First-principles data

Q: What does r2SCAN+SOC give for B substituting for C (site 2 of 3) in Mo4C3Si (Pmm2) (8.33% B)?
A: The density of states N(E) averaged over approximately EF ± 0.4 eV is 0.383 states/eV per atom.

Task: estimate the r2SCAN result for a neutral missing Pt atom (site 3 of 5) in tetragonal FePt12In3 (P4/mmm, No. 123) (32-atom supercell).
Answer: density of states N(E) averaged over approximately EF ± 0.4 eV 0.638 states/eV per atom, spin polarization around the Fermi energy 2.81 %, net magnetic moment of the simulation cell (spin only) 9.83 Bohr magnetons and max. atomic spin moment ms 3.619 Bohr magnetons

Task: estimate the PBEsol result for an Ag-on-Co substitution (14-fold site) in monoclinic RuCo2Ni2Al5 (Cm, No. 8) (1 in every 6 substituted).
Answer: density of states N(E) averaged over approximately EF ± 0.4 eV 0.484 states/eV per atom, spin polarization around the Fermi energy -3.91 %, net magnetic moment of the simulation cell (spin only) 3.129 Bohr magnetons and max. atomic spin moment ms 0.599 Bohr magnetons

Task: estimate the HSE06 result for neutral F in an interstitial position in orthorhombic Si5C (Cmc2_1, No. 36) (60-atom supercell).
Answer: density of states N(E) averaged over approximately EF ± 0.4 eV 0.070 states/eV per atom

Task: estimate the r2SCAN result for a Pt-on-Ir substitution in hexagonal IrAl3 (P6_3/mmc, No. 194) (25% Pt doping).
Answer: density of states N(E) averaged over approximately EF ± 0.4 eV 0.154 states/eV per atom

Task: estimate the HSE06 result for a Bi-on-As substitution in trigonal Zr3Ti3SiAs2 (P31m, No. 157) (1 in every 6 substituted).
Answer: density of states N(E) averaged over approximately EF ± 0.4 eV 0.362 states/eV per atom

Q: What does r2SCAN give for Ca3LaPt8 (Cm)?
A: The density of states N(E) averaged over approximately EF ± 0.4 eV is 0.567 states/eV per atom.

Q: What does BEEF-vdW give for monoclinic RuOs2Pd4 (C2/m, No. 12)?
A: The density of states N(E) averaged over approximately EF ± 0.4 eV is 1.142 states/eV per atom and the enthalpy of mixing ΔH_mix from the C2/m end members Os3Pd4 and Ru3Pd4 is -3.606 meV atom⁻¹.

Q: What does r2SCAN give for tetragonal La2Co3RuGe4 (P-4m2, No. 115)?
A: The density of states N(E) averaged over approximately EF ± 0.4 eV is 0.575 states/eV per atom, the spin polarization around the Fermi energy is 7.47 % and the max. atomic spin moment ms is 0.902 Bohr magnetons.

Task: estimate the PBEsol result for Cl substituting for Te in Pd6SnTe2 (P31m) (1 in 12).
Answer: density of states N(E) averaged over approximately EF ± 0.4 eV 0.433 states/eV per atom

Q: What does r2SCAN give for Sn substituting for Ga in HfPtGa (P-62c) (1 in 12)?
A: The density of states N(E) averaged over approximately EF ± 0.4 eV is 0.280 states/eV per atom.

Task: estimate the HSE06 result for an Y-on-Gd substitution in tetragonal GdCoC (P4_2/mmc, No. 131) (12.5% Y doping).
Answer: density of states N(E) averaged over approximately EF ± 0.4 eV 0.321 states/eV per atom, spin polarization around the Fermi energy -37.01 %, net magnetic moment of the simulation cell (spin only) 64.41 Bohr magnetons and max. atomic spin moment ms 6.978 Bohr magnetons